r2SCAN gives O-doped SiGe (F-43m, 7.3×10²⁰ cm⁻³, 3.12% of Ge sites substituted) (ordered alloy, periodic array of neutral dopants, at the undoped r2SCAN lattice, site symmetry mm2, no spin-orbit coupling) (remark: not checked against measurements) a v_doped/v_undoped (conduction band velocity, supercell folding corrected, at the filling level for one electron per dopant) of 0.93, a conduction-band spectral weight after unfolding, at the energy one electron per impurity atom would reach of 69 %, a proportion of conduction-band wavefunction weight on O sites at EF assuming one electron per dopant of 1.9 % and a host CB weight on the substitution site before doping (at EF for one electron per dopant) of 1.6 %. HSE06 on r2SCAN geometries predicts that P6_3mc InN with a substitutional O_N concentration of 8.9×10²⁰ cm⁻³ (2.78% of N sites) (periodic dopants in charge state q = 0, undoped lattice parameters from r2SCAN, w/o SOC) (remark: not checked against measurements) has a Fermi-surface band velocity as a fraction of the undoped band's, corrected for folding by the dopant superlattice of 1, a Fermi-surface spectral weight of the unfolded band of 97 %, an O character of the band at the Fermi surface of 1.7 % and a projection of the pristine host band onto the atom the dopant replaces, at the Fermi surface of 1.7 %. LAK on r2SCAN geometries gives Zr-doped GaAs (F-43m, 3.4×10²⁰ cm⁻³, 1.56% of Ga sites substituted) (periodic dopants in charge state q = 0, undoped lattice parameters from r2SCAN, w/o SOC) (remark: not checked against measurements) a v_doped/v_undoped (conduction band velocity, supercell folding corrected, at the filling level for one electron per dopant) of 0.90, a conduction-band spectral weight after unfolding, at the energy one electron per impurity atom would reach of 87 %, a proportion of conduction-band wavefunction weight on Zr sites at EF assuming one electron per dopant of 6.0 % and a host CB weight on the substitution site before doping (at EF for one electron per dopant) of 0.9 %. r2SCAN predicts that AlAs (F-43m) with Se on 1.56% of the As sites (3.4×10²⁰ cm⁻³) (periodic array of neutral dopants, at the undoped r2SCAN lattice, no spin-orbit coupling) (remark: not checked against measurements) has a Fermi-surface band velocity as a fraction of the undoped band's, corrected for folding by the dopant superlattice of 1, a Fermi-surface spectral weight of the unfolded band of 96 %, a Se character of the band at the Fermi surface of 2.0 % and a projection of the pristine host band onto the atom the dopant replaces, at the Fermi surface of 0.7 %.